Compound, System, Theory, Remark, Result
aqueous [Zn(CH4N2O)(H2O)5]²⁺, "octahedral, singlet, ligand bound by 1 carbonyl O; ligand, in any protonation state: urea", B3LYP-D4/C-PCM with no outer waters, -, distance from the most positive H to its bonded O atom 0.972 Å; zero-point energy (ZPE) 488.5 kJ mol⁻¹; number of atoms directly bonded to the zinc atom 6
aqueous [Hf(CHO2)(OH)3(H2O)2], "distorted octahedral, singlet, ligand bound by 1 carboxyl O; ligand, in any protonation state: formate", B3LYP-D4/C-PCM with no outer waters, -, distance from the most positive H to its bonded O atom 0.971 Å; zero-point energy (ZPE) 282.4 kJ mol⁻¹; number of atoms directly bonded to the hafnium atom 6
aqueous [CuF3(H2O)]⁻, "square planar, doublet", B3LYP-D4/C-PCM with no outer waters, -, distance from the most positive H to its bonded O atom 0.972 Å; zero-point energy (ZPE) 76.4 kJ mol⁻¹; number of atoms directly bonded to the copper atom 4
water-solvated anion C4H5O5⁻, "singlet, closed by a hydrogen bond from an acidic OH to another of its oxygens, protonated at alcohol O and carboxyl O; ligand, in any protonation state: L-malate", B3LYP-D4/C-PCM with no outer waters, -, distance from the most positive H to its bonded O atom 0.978 Å; zero-point energy (ZPE) 253.5 kJ mol⁻¹
aqueous C3H5O3⁻, "singlet, protonated at alcohol O; ligand, in any protonation state: L-lactate", B3LYP-D4/C-PCM with no outer waters, -, distance from the most positive H to its bonded O atom 0.980 Å; zero-point energy (ZPE) 213.9 kJ mol⁻¹
water-solvated [Ag(NO3)(H2O)3] complex, "distorted tetrahedral, singlet, ligand bound by 1 O; ligand, in any protonation state: nitrate", B3LYP-D4/C-PCM with no outer waters, -, distance from the most positive H to its bonded O atom 0.971 Å; zero-point energy (ZPE) 226.2 kJ mol⁻¹; number of atoms directly bonded to the silver atom 4
aqueous-phase [As(C2O4)(OH)4]−, "octahedral, singlet, ligand bound by 2 carboxyl O; ligand, in any protonation state: oxalate", B3LYP-D4/C-PCM with no outer waters, -, distance from the most positive H to its bonded O atom 0.971 Å; zero-point energy (ZPE) 216.1 kJ mol⁻¹; number of atoms directly bonded to the arsenic atom 6
Ti(OH)2(H2O)4⁺ (aq), "octahedral, S = 1/2", B3LYP-D4/C-PCM with no outer waters, -, distance from the most positive H to its bonded O atom 0.971 Å; zero-point energy (ZPE) 317.5 kJ mol⁻¹; number of atoms directly bonded to the titanium atom 6
aqueous [Fe(NH3)2(H2O)4]³⁺, "octahedral, sextet", B3LYP-D4/C-PCM with no outer waters, -, distance from the most positive H to its bonded O atom 0.974 Å; zero-point energy (ZPE) 461.5 kJ mol⁻¹; number of atoms directly bonded to the iron atom 6
aqueous-phase [HfCl(OH)4(H2O)]−, singlet octahedral complex, B3LYP-D4/C-PCM with no outer waters, -, distance from the most positive H to its bonded O atom 0.971 Å; zero-point energy (ZPE) 191.8 kJ mol⁻¹; number of atoms directly bonded to the hafnium atom 6
[Fe(C3H7NO2)(OH)(H2O)4]2+ in water, "octahedral, sextet, ligand bound by 1 carboxyl O, protonated at amine N; ligand, in any protonation state: L-alaninate", B3LYP-D4/C-PCM with no outer waters, -, distance from the most positive H to its bonded O atom 0.972 Å; zero-point energy (ZPE) 584.3 kJ mol⁻¹; number of atoms directly bonded to the iron atom 6
aqueous [Ni(OH)(H2O)5]²⁺, "octahedral, quartet", B3LYP-D4/C-PCM with no outer waters, "a ligand is largely a radical, so the oxidation state is only formal", distance from the most positive H to its bonded O atom 0.983 Å; zero-point energy (ZPE) 357.5 kJ mol⁻¹; number of atoms directly bonded to the nickel atom 6
[In(HSO4)(H2O)5]2+ in water, "octahedral, singlet, ligand bound by 1 sulfuryl O, protonated at sulfuryl O; ligand, in any protonation state: sulfate", B3LYP-D4/C-PCM with no outer waters, -, distance from the most positive H to its bonded O atom 0.975 Å; zero-point energy (ZPE) 402.6 kJ mol⁻¹; number of atoms directly bonded to the indium atom 6
aqueous [Y(OH)(H2O)7]²⁺, "dodecahedral, singlet", B3LYP-D4/C-PCM with no outer waters, -, distance from the most positive H to its bonded O atom 0.971 Å; zero-point energy (ZPE) 473.3 kJ mol⁻¹; number of atoms directly bonded to the yttrium atom 8
aqueous-phase [B(C6H4O2)(OH)2]−, "tetrahedral, singlet, ligand bound by 2 phenolic O; ligand, in any protonation state: catecholate", B3LYP-D4/C-PCM with no outer waters, -, distance from the most positive H to its bonded O atom 0.967 Å; zero-point energy (ZPE) 315.1 kJ mol⁻¹; number of atoms directly bonded to the boron atom 4
aqueous [Mn(H3SiO4)(H2O)5]⁺, "octahedral, sextet, ligand bound by 1 O, protonated at O ×3; ligand, in any protonation state: silicate", B3LYP-D4/C-PCM with no outer waters, -, distance from the most positive H to its bonded O atom 0.971 Å; zero-point energy (ZPE) 442.2 kJ mol⁻¹; number of atoms directly bonded to the manganese atom 6